{"compound": "Nb_W+C_S complex, two substituents on neighbouring sites, in isolated free-standing monolayer 2H-WS2", "method": "HSE06", "remark": "a lower bound, as the guest's own compounds aren't counted; not checked against measurements", "formation energy when neutral (W-rich, with Nb from bcc Nb and C from graphite) [eV]": 2.02, "formation energy when neutral (S-rich, with Nb from bcc Nb and C from graphite) [eV]": 0.65}
{"compound": "Mo_W defect in freestanding single-layer 2H-WSe2 at −2% biaxial strain", "method": "HSE06", "remark": "a lower bound, as the guest's own compounds aren't counted; not checked against measurements", "defect formation energy in the neutral charge state, W-rich limit, bulk bcc Mo as the Mo reservoir [eV]": -0.39, "defect formation energy in the neutral charge state, Se-rich limit, bulk bcc Mo as the Mo reservoir [eV]": -2.29}